Compound & System & Functional & Remark & Electric quadrupole coupling constant C_Q of the O-17 nucleus [MHz] \\
\hline
non-crystalline InGaZnO$_{4}$ formed by cooling at 270 kelvin per picosecond & O atom (bonded to 1 In, 2 Ga and 1 Zn at 1.98 to 2.16 Å), sample 6, generated by quenching, no defect introduced & HSE06 on r²SCAN geometries & such values missed their lab check; a learned potential made the glass; the sign means little, as η is near 1 & 4.06 \\